DFT results

Compound & Space group & Case & Method & Result \\
\hline
ordered La$_3$As$_{1.5}$P$_{0.5}$ & Cm, monoclinic & +1.5% axial strain in the [100] direction & HISS & computed band gap 0.00 eV \\
Li2MgHgN2 & R3m & - & DFT (PBEsol) & G$_H$ 47.58 GPa; Young's modulus E in the Hill approximation 122.1 GPa; elastic constant C$_{11}$ 152.9 GPa; elastic constant C$_{12}$ 39.39 GPa; elastic constant C$_{13}$ 83.69 GPa; elastic constant C$_{33}$ 129.4 GPa \\
CdZn4S5 & R3m & - & TPSS & reciprocal of the direction-averaged inverse hole effective mass 0.562 m_0 \\
In2B3AsBi4 & R3m & - & HSE12s & average volume per atom 24.4 A^3/atom \\